1. S diffusion along the Si⁴⁺-O-Si⁴⁺ linkage in amorphous SiO<sub>2</sub> (model E, site 38, Si-O-Si angle of 145°): HSE06 formation energy (reference: atom in c-Si) 2.65 eV, migration barrier E<sub>m</sub> 0.387 eV
2. P hopping along Si³⁺-O-Si³⁺ at a Si(110)/SiO2 interface, model E (across 21: Si-O-Si 139°): PET-MAD (a learned potential) formation energy (reference: atom in c-Si) 4.58 eV, reaction energy of the hop -0.115 eV
3. C hopping along Si⁰-Si³⁺-O at a Si(110)/SiO2 interface, model A (entry 8: Si-Si 2.34 Å, Si-O-Si 134°) at -6.0% strain: HSE06 formation energy (reference: atom in c-Si) 0.361 eV, reaction energy of the hop 3.87 eV
4. Si hopping along Si⁰-Si²⁺-O at a Si(111)/SiO2 interface, model A (entry 74: Si-Si 2.41 Å, Si-O-Si 150°): PET-MAD (a learned potential) formation energy (reference: atom in c-Si) 3.09 eV, migration barrier E<sub>m</sub> 0.612 eV
5. germanium migration via the Si³⁺–O–Ge path, with Ge substituted for Si⁴⁺, in model A of the Si(110)/SiO<sub>2</sub> interface (across 1, ∠Si–O–Si = 125°) at a strain of -6.0%: PET-MAD (a learned potential) formation energy (reference: atom in c-Si) 3.99 eV, reaction energy of the hop 0.902 eV
6. carbon jump from O-site NH via Si⁴⁺ to O, around site 8 (Si-O-Si bond angles 129° and 153°) in model A of the Si(110)/SiO<sub>2</sub> interface: HSE06 (VASP, on relaxed structures) formation energy (reference: atom in c-Si) 2.75 eV, reaction energy of the hop 1.46 eV
7. Si hopping along Si⁰-C(for Si²⁺)-O at a Si(001)/SiO2 interface, model B (entry 12: Si-Si 2.34 Å, Si-O-Si 138°) at +1.0% strain: PET-MAD (a learned potential) formation energy (reference: atom in c-Si) 3.57 eV, reaction energy of the hop -3.36 eV
8. Al moving between two O atoms bonded to the same Si⁴⁺ at the Si(111)/SiO<sub>2</sub> interface (model A, around site 10, with Si–O–Si angles of 133° and 122°): PET-MAD (a learned potential) formation energy (reference: atom in c-Si) 2.90 eV, reaction energy of the hop -0.508 eV
9. H hopping along Si⁰-Si³⁺-O at a Si(111)/SiO2 interface, model E (entry 1: Si-Si 2.33 Å, Si-O-Si 114°) at -1.5% strain: PET-MAD (a learned potential) formation energy (reference: atom in c-Si) -0.441 eV, migration barrier E<sub>m</sub> 0.652 eV
10. As jump along the Si3+–O–Si4+ linkage in -0.1%-strained amorphous SiO<sub>2</sub> with a single O vacancy (across site 1, Si–O–Si bond angle of 115°): HSE06 formation energy (reference: atom in c-Si) 2.47 eV, reaction energy of the hop 0.346 eV, migration barrier E<sub>m</sub> 1.28 eV
11. N hopping along Ge(for Si⁰)-Ge(for Si³⁺)-S(for O) at a rough Si(001)/SiO2 interface (entry 19: Si-Si 2.35 Å, Si-O-Si 140°): PET-MAD (a learned potential) formation energy (reference: atom in c-Si) -0.246 eV, migration barrier E<sub>m</sub> 2.13 eV
12. Ca hopping along Si¹⁺-O-Si⁴⁺ at a Si(110)/SiO2 interface, model C (across 10: Si-O-Si 135°): PET-MAD (a learned potential) formation energy (reference: atom in c-Si) -3.80 eV, migration barrier E<sub>m</sub> 0.164 eV
13. B hop along Si2+–O–Si4+ (Si(001)/SiO<sub>2</sub> interface, model B, crossing 28, θ(Si–O–Si) = 158°, ε = -1.2%): PET-MAD (a learned potential) formation energy (reference: atom in c-Si) 2.31 eV, reaction energy of the hop -0.532 eV
14. Be migration along the Si⁰-Si³⁺-O pathway at the Si(111)/SiO<sub>2</sub> interface under -1.5% strain (model E, entry 1, Si-Si bond length 2.33 Å, Si-O-Si bond angle 114°): PET-MAD (a learned potential) formation energy (reference: atom in c-Si) -0.383 eV, migration barrier E<sub>m</sub> 1.43 eV
15. Ga hopping along Si⁴⁺-O-Si⁴⁺ in amorphous SiO2 with an oxygen vacancy (across 47: Si-O-Si 167°) at +4.0% strain: PET-MAD (a learned potential) formation energy (reference: atom in c-Si) 1.95 eV, reaction energy of the hop -0.313 eV
16. Pt moving between two O atoms bonded to the same Si⁴⁺ at the Si(001)/SiO<sub>2</sub> interface (model A, around site 15, with Si–O–Si angles of 140° and 139°): PET-MAD (a learned potential) formation energy (reference: atom in c-Si) 3.51 eV, migration barrier E<sub>m</sub> 2.02 eV
17. Te migration along the O-Si⁴⁺-O path in amorphous SiO<sub>2</sub> (model C, around site 38, Si-O-Si angles 127° and 138°): PET-MAD (a learned potential) formation energy (reference: atom in c-Si) 2.47 eV, reaction energy of the hop -1.71 eV
18. Sb diffusion along Si⁴⁺–O–Si⁴⁺ in a-SiO<sub>2</sub> (model A, crossing 1, ∠Si–O–Si = 119°): HSE06 formation energy (reference: atom in c-Si) 3.41 eV, reaction energy of the hop -0.295 eV, migration barrier E<sub>m</sub> 0.289 eV
19. oxygen migration pathway Ge–BH–Si(IV), with Ge in place of Si(IV) and BH in place of O, in the amorphous SiO<sub>2</sub> network at a strain of +2.0% (model C, across site 46, 162° Si–O–Si angle): PET-MAD (a learned potential) formation energy (reference: atom in c-Si) 0.455 eV, reaction energy of the hop -1.72 eV
20. O–Si(IV)–O jump of oxygen in a-SiO<sub>2</sub> (model A, site 3, ∠Si–O–Si = 119°, 126°): r2SCAN (CP2K, relaxed, test path: True) formation energy (reference: atom in c-Si) 4.35 eV, migration barrier E<sub>m</sub> 1.39 eV
21. Ge hopping along Si⁰-C(for Si²⁺)-O at a Si(001)/SiO2 interface, model B (entry 12: Si-Si 2.34 Å, Si-O-Si 138°) at +4.0% strain: PET-MAD (a learned potential) formation energy (reference: atom in c-Si) 2.86 eV, reaction energy of the hop -2.88 eV
22. a-SiO<sub>2</sub> model A at +4.0% applied strain with Zn migrating along O-Si(IV)-O around site 80 (Si-O-Si = 138° and 171°): HSE06 formation energy (reference: atom in c-Si) 1.21 eV, reaction energy of the hop 0.202 eV
23. Pd jump along the 116° Si(IV)-O-Si(IV) linkage at site 6 in amorphous SiO<sub>2</sub> model D: PET-MAD (a learned potential) formation energy (reference: atom in c-Si) 1.82 eV, migration barrier E<sub>m</sub> 0.551 eV
24. silicon jump along the O–Ge–O linkage, where germanium replaces Si⁴⁺, around site 8 (Si–O–Si bond angles 129° and 153°) in Si(110)–SiO<sub>2</sub> interface model A strained by -0.1%: PET-MAD (a learned potential) formation energy (reference: atom in c-Si) 2.23 eV, reaction energy of the hop 0.0414 eV